{"compound": "gaseous Cr(CO)4(PH3)⁺", "system": "quartet, cation of: tetracarbonyl(phosphine)chromium", "method": "ωB97X-D3(BJ)", "remark": "a ground state's spin is unsure", "r(Cr-C) (center to ligand) [Å]": 2.024, "r(Cr-P) [Å]": 2.516, "min ∠C-Cr-C [deg]": 89, "largest ∠C–Cr–C [deg]": 163, "narrowest C–Cr–P angle [deg]": 98, "widest angle at chromium between Cr–C and Cr–P bonds [deg]": 99}
{"compound": "*Hf(NH)F → *Hf(NH) + *F on the Hf/N-terminated HfN(100) facet", "method": "optB88-vdW//rev-vdW-DF2", "remark": "the same calculation in rev-vdW-DF2 missed its lab check", "reaction barrier measured from the adsorbed reactant [eV]": 1.42}
{"compound": "F-modified TiN(100) (N → 3 F, 1.4 per nm²), initially bare", "system": "recoil ejection of Ti from the surface, Ti launched straight out along the surface normal, E_recoil = 9.235 eV, 4×Ti-N + 1×Ti-F bonds, 2.04 Å under the highest atom, A = 0.71 nm², T = 0 K, one run", "method": "r2SCAN molecular dynamics", "restoring force on the titanium atom at t = 8.86 fs [eV/Å]": 3.14, "restoring force on the titanium atom at t = 18.52 fs [eV/Å]": 2.65, "restoring force on the titanium atom at t = 27.3 fs [eV/Å]": 3.40, "restoring force on the titanium atom at t = 39.45 fs [eV/Å]": 2.96, "restoring force on the titanium atom at t = 54.19 fs [eV/Å]": 1.83, "restoring force on the titanium atom at t = 68.17 fs [eV/Å]": 1.00}
{"compound": "CH2C* → CHC* + H* on C-precovered, Al-terminated Al3Ti(110) (10.7 C/nm²)", "system": "slab area 1.4 × 10⁻¹⁴ cm² per cell", "method": "optB88-vdW//rev-vdW-DF2", "remark": "the same calculation in rev-vdW-DF2 missed its lab check on clean surfaces' barriers; the surface itself rearranges; the layer rearranges into a higher form than its reference, and a lower one may exist; the layer rearranges into a lower form than its reference; the layer has a lower arrangement that the search missed; counts from the reactant's rearranged layer; may include a further rebuilding of the surface", "activation barrier for the back reaction starting from separately adsorbed products [eV]": 0.96}
{"compound": "the reaction (CH3)2NNH2* → N(CH3)2* + NH2* on Mo(110) precovered with 4.5 N(CH3)2 per nm²", "system": "1.12 nm² cell", "method": "rev-vdW-DF2", "remark": "this method missed its lab check on clean surfaces' barriers; the layer rearranges into a higher form than its reference, and a lower one may exist; any barrier to entering the layer is left out; only an estimate, as no saddle converged", "transition-state energy relative to the gas-phase reactant [eV]": 0.13}
{"compound": "the reaction CH3Br* → CH3* + Br* on Mo/Si-terminated tetragonal MoSi2(110)", "method": "optB88-vdW//rev-vdW-DF2", "remark": "not checked against measurements", "reaction energy relative to isolated adsorbed species, without coadsorbate interactions [eV]": -1.15}
{"compound": "attack of H2O2 on the oxidized molybdenum nitride surface model MoO2(OH)-NHMoO2OH in water that cleaves Mo–N and leaves O–O intact", "system": "with 3 extra explicit water molecules and 1 M etchant, route where the new group first attaches to the metal", "method": "r2SCAN-D4/SMD//B3LYP-D4", "remark": "this method missed its lab check; the metal has fewer neighbors than in many solids, so may react far more easily than its film; the metal may hold too few waters; ωB97M-V's barriers on metals are below measured ones; forms with a further bridge, which can be much lower, were left out", "ΔG‡ at 25 °C (maximum rise in G from the reactants or any prior minimum) [kJ mol⁻¹]": 6.9, "log₁₀(k_TST/s⁻¹) per bond (25 °C, [etchant] = 1 M)": 11.6}
{"compound": "Si(100)-(2×1), with one H on each dimer atom", "system": "band of the bend of SiH bonded to three Si (6 modes per cell) at the reacting site before the step Si-H* + Hf(NEt2)4 → Si-Hf(NEt2)3* + HNEt2, 1.2 nm² cell", "method": "PBEsol", "remark": "not checked against measurements; rough, from few k-points", "I_IR per cell (in-plane, x + y) [km/mol]": 1700}